Simulation summary

Crystal; Symmetry; System; Theory; Remark; Result
CoFe₃PtNi₃; No. 8; -; HISS; -; "electronic DOS in a window of about ±0.4 eV centered on the Fermi energy 0.269 states/eV per atom; spin polarization ratio near the Fermi energy -31.52 %; maximum site-projected spin moment 3.371 Bohr magnetons"
tetragonal manganese mononitride; -; Cu dopant on a Mn site (Cu_Mn), 1 in 16; PBEsol; -; "electronic DOS in a window of about ±0.4 eV centered on the Fermi energy 0.518 states/eV per atom; spin polarization ratio near the Fermi energy 5.82 %; total magnetization of the cell 4.11 Bohr magnetons; maximum site-projected spin moment 2.786 Bohr magnetons"
CsCl-type VRu; -; -; MS0; -; electronic DOS in a window of about ±0.4 eV centered on the Fermi energy 1.433 states/eV per atom
Ti₃MoCo₂SiGe₂; No. 6; -; r2SCAN+rVV10; -; electronic DOS in a window of about ±0.4 eV centered on the Fermi energy 0.552 states/eV per atom
RuCoNi₂Al₄; No. 123; -; GAM; -; "electronic DOS in a window of about ±0.4 eV centered on the Fermi energy 0.391 states/eV per atom; spin polarization ratio near the Fermi energy -3.81 %; maximum site-projected spin moment 0.829 Bohr magnetons"
Ta₅MoN₆; No. 157; -; SOGGA; -; electronic DOS in a window of about ±0.4 eV centered on the Fermi energy 0.329 states/eV per atom
Fe₁₁Co; No. 187; Al dopant on a Fe site (Al_Fe) (site 6 of 6), 2.27% Al; PBEsol; doubtful; "electronic DOS in a window of about ±0.4 eV centered on the Fermi energy 1.201 states/eV per atom; spin polarization ratio near the Fermi energy 2.51 %; total magnetization of the cell 8.171 Bohr magnetons; maximum site-projected spin moment 1.415 Bohr magnetons"
Ta3W; R-3m; neutral Ta-on-W antisite, 32-atom cell; r2SCAN; -; electronic DOS in a window of about ±0.4 eV centered on the Fermi energy 1.019 states/eV per atom
NbMoO₄; No. 119; neutral O vacancy (V_O) (next to 2 Mo and 1 Nb), 30-atom cell; PBEsol; -; electronic DOS in a window of about ±0.4 eV centered on the Fermi energy 0.346 states/eV per atom
Sc₃IrO; No. 63; Se dopant on an O site (Se_O), 1 in 6; TM; -; electronic DOS in a window of about ±0.4 eV centered on the Fermi energy 0.714 states/eV per atom
Mo2Cr3Fe; R-3m; Pb substituting for Mo, 1 in 8; PBEsol; -; "electronic DOS in a window of about ±0.4 eV centered on the Fermi energy 1.231 states/eV per atom; spin polarization ratio near the Fermi energy -0.42 %; total magnetization of the cell 3.256 Bohr magnetons; maximum site-projected spin moment 0.706 Bohr magnetons"
Mg₁₅Sb; No. 187; neutral interstitial Ar atom (Arᵢ), 48-atom cell; PBEsol; -; electronic DOS in a window of about ±0.4 eV centered on the Fermi energy 0.403 states/eV per atom